compound; case; functional; AlF kinetic energy perpendicular to the surface at 12.34 fs [eV]; AlF kinetic energy perpendicular to the surface at 24.54 fs [eV]; AlF kinetic energy perpendicular to the surface at 40.47 fs [eV]; AlF kinetic energy perpendicular to the surface at 69.89 fs [eV]; AlF kinetic energy perpendicular to the surface at 112.39 fs [eV]; AlF kinetic energy perpendicular to the surface at 167.96 fs [eV]
initially bare Al(111), then modified (added F: 3.6 per nm²); recoil ejection of AlF from the surface, kick along the outward normal to the group AlF as a whole, which has 3 Al-Al and 2 Al-F bonds to the surface and whose Al lies 1.57 Å below the highest atom, 0.83 nm² cell at 0 K, one trajectory after a recoil of 5.645 eV; r2SCAN molecular dynamics; 4.51; 2.82; 1.40; 0.41; 0.23; 0.19